{"compound": "hydroxylated α-Al₂O₃(0001) surface with 15.3 bridging OH groups per nm²", "system": "Si atom (in Cl4Si2; bonded to Cl and Si, and to 2 O of the surface) of the adsorbed product of the step O-H* + O-Si(SiCl3)Cl2* → (O)2Si(SiCl3)Cl* + HCl (earlier: Si2Cl6 binds at O-H and loses Cl as HCl; SiCl3 = trichlorosilyl), coverage 0.73 per nm²", "method": "r2SCAN ΔSCF on r2SCAN+rVV10 geometries", "remark": "its lab check passed, but had no case like this; the product may have lower forms", "binding energy E_b of the silicon 2p3/2 level with respect to the vacuum level of the surface without adsorbates (calibrated to one measured line) [eV]": 106.14}
{"compound": "antipolar orthorhombic (Pbca) HfO₂ doped with 6.25 cat.% Mg, charge-compensated by oxygen vacancies on 3.12% of the O sites", "system": "clamped to the polar phase's (111) plane at 0% biaxial strain, in its own lowest orientation, one quasi-random Hf30Mg2O62 cell", "method": "LDA", "remark": "not checked against measurements", "theoretical VBM–CBM gap (counting any defect levels) [eV]": 4.0}
{"compound": "clean rutile TiO₂(110)", "system": "C atom (in CH3; bonded to 3 H, and to Ti of the surface) of the adsorbed product of the step InMe3 → InMe2* + Me*, coverage 0.87 per nm²", "method": "PBEsol ΔSCF on r2SCAN+rVV10 geometries", "remark": "its lab check passed, but had no case like this; the product may have lower forms", "binding energy E_b of the carbon 1s level with respect to the vacuum level of the surface without adsorbates (calibrated to one measured line) [eV]": 288.53}
{"compound": "Mo", "space_group": "Im3̄m", "system": "In randomly substituted for Mo, 12.0 per 100 lattice sites", "method": "r2SCAN on PBEsol geometries", "N(E_F) [states/(eV atom)]": 0.56}
{"compound": "AlN", "system": "substitutional B impurity at the Al site neighboring a substitutional Mg impurity at the Al site (B_{Al}–Mg_{Al}), charge +1, Cs symmetry", "method": "RPBE at r2SCAN's lattice", "smallest bond length r(B–N) at the defect centre [Å]": 1.479}
{"compound": "zircon-type HfSiO₄", "system": "substitutional Sn impurity at the Hf site (Sn_{Hf}), charge +1, spin 1/2, about C1 symmetry, nucleus: O with 1 Si at 1.60 Å and 2 Hf at 2.11 to 2.26 Å, 2.63 Å from the atom with the most spin", "method": "HSE06", "isotropic ¹⁷O hyperfine constant A_iso [MHz]": -0.90, "axial component of the ¹⁷O hyperfine tensor, (A∥ − A_iso)/2 [MHz]": -4.33, "¹⁷O quadrupolar coupling constant C_Q [MHz]": -2.54, "η": 0.84, "spin density integrated over the atom's Voronoi cell [electrons]": 0.022, "site-projected net spin of p character (PAW sphere) [electrons]": 0.021}
{"compound": "bilayer of WSiGeN4 (N-Si-N-W-N-Ge-N from the bottom) in AbBcBbA CaAbAaC stacking", "system": "sites lettered from the bottom, anions in capitals", "method": "LDA", "remark": "not checked against measurements", "theoretical VBM–CBM gap [eV]": 1.0}
{"compound": "Ta₂Si", "space_group": "I4/mcm", "system": "unsupported 0.72-nm-thick nanosheet with (100) faces, made, 7 atomic layers, both faces Si-terminated", "method": "RPBE on rescaled r2SCAN geometries", "remark": "not checked against measurements", "formation energy per atom relative to the bulk compound at 0 K (chemical potential of excess atoms taken from silicon in the diamond structure) [eV/atom]": 0.547, "nominal-area surface energy γ (0 K, excess atoms at the chemical potential of bulk Si in the diamond structure) [J m⁻²]": 1.93}
{"compound": "free-standing 4-cation-layer film of hexagonal P-3m1 La₂O₃ with (0001) faces", "system": "indexed on a 3.9 × 3.9 × 6.1 Å cell, 2×2 cell, with 3 × (O replaced by 2 F) on each face per 53 Å² cell", "method": "r2SCAN+rVV10", "remark": "not checked against measurements; the film left that phase as it relaxed, and what it became depends on the search; the phase may yet survive in DFT", "area-normalized excess energy ΔE/2A (average of both faces, relative to the crystal and free HF and H₂O at 0 K) [J m⁻²]": -1.775, "energy relative to the bulk hexagonal (P-3m1) phase and free HF and H2O at 0 K [meV per cation]": -740.1, "reaction energy relative to the bare film per O replaced by 2 F, consuming HF and releasing H₂O (negative if favorable) [eV]": -3.055, "absolute vacuum-level difference between the two surfaces [eV]": 0.00}
{"compound": "bromellite (BeO)", "system": "substitutional Li impurity at the Be site (Li_{Be}), net spin 2 μB at charge +1 and 1 μB at charge 0", "method": "HISS", "mass-weighted displacement ΔQ between charge states +1 and 0 [amu^½ Å]": 1.09, "largest single-atom relaxation between charge states +1 and 0 [Å]": 0.18}
{"compound": "Si", "space_group": "Fd3̄m", "system": "Zr interstitial at the perfect screw dislocation, Burgers vector 1/2⟨110⟩, line along ⟨110⟩, core structure: glide set, reconstructed with a double period, one defect per 15.4 Å of line", "method": "r2SCAN", "remark": "not checked against measurements", "Fermi level above the bulk VBM at which the defect in the bulk changes between charge states +1 and 0 [eV]": 0.64, "Fermi level above the bulk VBM at which the defect in the bulk changes between charge states 0 and -1 [eV]": 0.70}
{"compound": "a-Si₂N₂O with coverages of 1.7 nm⁻² for NH₂, 3.4 nm⁻² for OH and 3.4 nm⁻² for NH", "system": "etch step (*NH)(*O)SiF2 + HCl(g) → (*O)SiClF2···*NH2 (HCl adding across the Si-N back bond; once the site has reacted with 1 HF), at the Si that starts bonded to F at 1.58, F at 1.60, O at 1.62 and N at 1.68 Å, 1.18 nm² cell", "method": "transition-state theory on r2SCAN+rVV10", "remark": "this method missed its lab check on barriers; a higher saddle may lie on the way; a proton is already shared or passed in the adsorbed state; its edge-sharing tetrahedra may be unusually reactive; one patch of a glass that a learned potential made; one site of one small amorphous model; other bonds change too; the saddle covers only a later part of the step; the surface is metastable, as it has a lower form", "log10 of the rate constant in s⁻¹ for reaction from the adsorbed state at 25 °C": -1.7, "log10 of the rate constant in s⁻¹ for reaction from the adsorbed state at 250 °C": 4.4, "log10 of the rate constant in s⁻¹ for reaction from the adsorbed state at 600 °C": 7.7}
{"compound": "one Co interstitial in phosphorus-doped silica glass with one P per eight Si", "system": "mean over cells' lowest sites", "method": "r2SCAN+rVV10 on r2SCAN geometries", "remark": "not checked against measurements; the glass is a bond-switching model; charge or spin leaves the guest in some cells; an electronic state is unsure; inside a band", "charge-state transition level (3+/2+) referenced to the VBM [eV]": -1.36}
{"compound": "hexafluorobutadiene adsorbed on hydroxylated monoclinic HfO2(001), with 7.6 bridging OH per nm²", "system": "coverage 0.95 per nm², intact", "method": "r2SCAN+rVV10", "remark": "at best metastable, as a reacted form is lower in r2SCAN+rVV10", "total Bader charge summed over the adsorbate atoms, net of nuclear charge [e]": -0.15, "vacuum level shift upon adsorption [eV]": 0.55}
{"compound": "aqueous cleavage of the Si-Si bond of Si(OH)3-SiH2PH2 (a cluster model of phosphorus-doped silicon) by water", "system": "3 further explicit waters, in pure water, associative path", "method": "ωB97M-V/C-PCM//B3LYP-D4", "remark": "this method missed its lab check", "free energy of activation ΔG_act (25 °C, max. rise from reactants or any prior minimum) [kJ mol⁻¹]": 99.9, "log10 of the per-bond transition state theory rate in s⁻¹ at 25 °C in pure H2O": -4.7}
{"compound": "amorphous indium-zinc oxide (2:1 In:Zn)", "system": "O atom (bonded to 3 In and 1 Zn at 1.96 to 2.42 Å), defect-free, quenched sample 8", "method": "LAK on r2SCAN geometries", "remark": "such values missed their lab check; a learned potential made the glass; the sign means little, as η is near 1", "C_Q (e²qQ/h) of ¹⁷O [MHz]": 2.33}
{"compound": "beryllium interstitial in amorphous W₄N", "system": "relaxed from the largest voids, mean over sites", "method": "r2SCAN", "remark": "not checked against measurements; a learned potential made the glass; the glass settled further at some sites", "insertion energy relative to bulk Be [eV]": -0.37}
{"compound": "amorphous In-Ga-Zn oxide (In:Ga:Zn = 3:2:1)", "system": "In atom (bonded to 5 O at 2.11 to 2.17 Å), defect-free, quenched sample 8", "method": "LAK on r2SCAN geometries", "remark": "such values missed their lab check, which had only other elements; a learned potential made the glass", "QCC C_Q for In-115 [MHz]": 209}
{"compound": "CdF2(111)", "system": "reaction Cd* + 2 F* + H(Me2amd)(g) → Cd vacancy + CdF(Me2amd)(g) + HF(g) (Me2amd = N,N'-dimethylacetamidinate) at a top Cd atom (originally bonded to 7 F), 1.50 nm² cell", "method": "HSE06-D3(BJ)//r2SCAN+rVV10", "remark": "r2SCAN+rVV10 missed its lab check on which materials etch", "ΔE_rxn per atom removed (overall reaction) [eV]": 4.03}
{"compound": "α-PbO₂ form of TiO₂ co-doped on the Ti sublattice with 2 In and 1 W per 16 formula units", "system": "lowest arrangement found, stress-free", "method": "PBEsol", "remark": "the same calculation in r2SCAN+rVV10 missed its lab check; the rutile cell can't hold a distortion that may lower it; these methods wrongly put other TiO2 phases below rutile; the α-PbO2-type cell's phonons weren't tested", "total energy referenced to the rutile polymorph [meV per formula unit]": -38.6}
{"compound": "amorphous Ta2O5 with 4.7 OH per nm²", "system": "C atom (bonded to 2 C and N) of intact adsorbed aniline, coverage 0.79 per nm²", "method": "PBEsol ΔSCF on r2SCAN+rVV10 geometries", "remark": "not checked against measurements; one small patch, and a learned potential made the glass; the surface is metastable, as it has a lower form", "ΔE_B(C 1s) relative to C bound to N and 2 C in aniline(g) [eV]": -0.68}
{"compound": "Si-O bond breaking by F⁻ in the water-solvated Si(CH₃)(OH)₂-OSiH₃ cluster model of a low-dielectric-constant organosilicate", "system": "no further explicit waters, etchant at 1 mol/L, associative path", "method": "ωB97M-V/C-PCM//B3LYP-D4", "remark": "this method missed its lab check; with so few waters the barrier may be far off", "free energy of activation ΔG_act (25 °C, max. rise from reactants or any prior minimum) [kJ mol⁻¹]": 36.6, "log₁₀(k_TST/s⁻¹) per bond (25 °C, [etchant] = 1 M)": 6.4}
{"compound": "NbN", "space_group": "P6̄m2", "system": "substitutional Zn impurity at the N site (Zn_{N})", "method": "r2SCAN", "Zn Bader charge [e]": -0.68, "local magnetic moment on Zn [μ_B]": 0, "V_rel [Å^3]": 11.3, "shortest zinc-niobium distance [Å]": 2.35, "shortest zinc-nitrogen distance [Å]": 2.92}
{"compound": "EtOH adsorbed on β-Si3N4(0001) with 6.0 Cl and 6.0 NH per nm²", "system": "coverage 0.67 per nm², intact", "method": "r2SCAN+rVV10", "remark": "not checked against measurements; at best metastable, as a reacted form is lower in r2SCAN+rVV10", "E_ad (negative values indicate attraction to the surface) [eV]": -0.28}
{"compound": "Ga dangling bond back-bonded to three N atoms near the Al₂O₃/Al₀.₂₅Ga₀.₇₅N(0001) interface", "system": "0.9 Å into the Al0.25Ga0.75N from interface 1, the Ga face, (0001), of Al0.25Ga0.75N against Al2O3, total charge 0, reaction: among the atoms of Ga-F + H2O, a step that breaks Ga-F, O-Al, Al-F and O-H and forms O-H, Al-O and Al-F", "method": "r2SCAN+rVV10", "remark": "one path at one site in one model; the reactants have a lower arrangement; not checked against measurements", "initial-state energy relative to the isolated neutral passivated site and gas-phase H₂O [eV]": 0.11}
{"compound": "α-cristobalite SiO₂(101) surface with 4.9 single silanol groups/nm²", "system": "reaction Al-O-H* + InMe3 → Al-O-InMe2* + CH4 (next cycle's ligand exchange; following O-H* + AlMe3 → O-AlMe2* + CH4 and then O-AlMe2* + H2O → O-AlMe(OH)* + CH4 and then O-AlMe(OH)* + H2O → O-Al(OH)2* + CH4; the grafted Al is bonded to one O and one OH of the surface), 1.63 nm² cell", "method": "transition-state theory on rev-vdW-DF2//r2SCAN+rVV10", "remark": "r2SCAN+rVV10 missed its lab check on barriers; the reference surface relaxed to a lower form; the starting fragment isn't quite the equation's", "log10 of the rate constant (s⁻¹) for reaction from the adsorbed state at 100 °C": 9.5, "log10 of the rate constant (s⁻¹) for reaction from the adsorbed state at 200 °C": 10.2, "log10 of the rate constant (s⁻¹) for reaction from the adsorbed state at 300 °C": 10.7, "log10 of the rate constant (s⁻¹) for reaction from the adsorbed state at 400 °C": 11.0}
{"compound": "SiO₂/GaN(11̄00) stack", "system": "Si atom (bonded to 4 O at 1.60 to 1.75 Å; 2.7 Å from the defect's centre; 2.7 Å into the amorphous SiO2 from the interface) at an O vacancy (charge +2; 4.3 Å into the amorphous SiO2 from the interface) in a stack", "method": "PBEsol ΔSCF on HSE06 geometries", "remark": "atoms' shifts narrowly missed their lab check; one small model of the interface; the frozen core made Si's shifts 12% too large in test molecules", "Si 2p CLS vs. mean BE inside defect-free a-SiO₂ [eV]": 1.44, "silicon 2p chemical shift excluding final-state screening, referred to the average photoemission line inside the amorphous SiO₂ film without the defect [eV]": 1.77, "Si 2p final-state shift, referenced to the mean peak position in the interior of the pristine amorphous SiO₂ [eV]": -0.33}
{"compound": "amorphous indium-zinc oxide (5:1 In:Zn)", "system": "O atom (neighbours In at 2.09 Å (which has 5 O), In at 2.10 Å (5 O), In at 2.27 Å (6 O), In at 2.34 Å (5 O); 2.43 Å from the defect) at an O vacancy holding one H (charge -1; as H on metal; the missing O was bonded to 4 In; nearest metals In at 2.0 Å, In at 2.2 Å, In at 2.3 Å, In at 2.4 Å and Zn at 3.3 Å)", "method": "r2SCAN ΔSCF", "remark": "not checked against measurements; a learned potential made the glass; it may ionize in a larger cell; metals trap two of the electrons, and in HSE06 such forms are almost never as stable as charge +1; without the cell's charged background, about 0.2 eV higher per unit of positive charge", "O 1s core-level binding energy shift relative to the O average in the defect-free film [eV]": 0.04}
{"compound": "cobalt interstitial in amorphous Ta₂O₅", "system": "charge 0, mean over cells", "method": "r2SCAN", "remark": "a learned potential made the glass; charge or spin leaves the guest in some cells; an electronic state is unsure", "Bader net charge q_B of Co at the initial site of the migration path [e]": 0.75, "total spin moment at the initial state (IS) of the hop [μ_B]": 1, "shortest interatomic distance to Co in the initial state of migration [Å]": 1.93, "elastic strain energy of the glass network at the start of migration [eV]": 1.13}
{"compound": "Pt(111) with one Pt atom 2.3 Å below the surface replaced by Sc", "method": "r2SCAN+rVV10 on rescaled rev-vdW-DF2 geometries", "remark": "the same calculation in rev-vdW-DF2 missed its lab check on pure metals", "Sc-for-Pt substitution energy vs. solid scandium and platinum [eV]": -4.96, "seg. energy (ref. like site at depth 4.6 Å, negative favors this site) [eV]": -0.41}
{"compound": "zinc-blende Si₀.₅Ge₀.₅", "system": "O at an interstitial site neighboring O at an interstitial site (Oᵢ–Oᵢ), an ordered alloy, charge 0, Cs symmetry, local vibrational mode: the 5th highest of 7, mostly of atoms other than the defect's O and O", "method": "r2SCAN", "fractional contribution to the mode kinetic energy from a Si neighbour 1.61 Å away from the O of the defect": 0.77, "mode kinetic energy fraction on the larger contributor of 2 nearby Ge atoms": 0.08, "modal KE fraction (nearby Ge, lower value of 2)": 0.08}
{"compound": "gaseous MoCl5(thf)", "system": "name: pentachloro(tetrahydrofuran)molybdenum", "method": "ωB97X-D3(BJ)", "maximum Cl–Mo–O valence angle [degrees]": 180}